Calculations on a sheet of epsilon-InSe [P-6m2] (3 layers) with PBE+D3(BJ) yield an electron band mass of 0.14 m₀.